First-principles data

AgSn4 (Ccce) by r²SCAN -> V/N 25.7 A^3/atom
Pd6Ge2S (P-62m, no. 189) by r²SCAN -> V/N 15.0 A^3/atom
Bi2TeO6 (Ccce, no. 68) by r²SCAN -> V/N 14.4 A^3/atom
PbInN (P4/nmm) by PET-MAD-S 1.6 (machine-learned potential) -> V/N 20.5 A^3/atom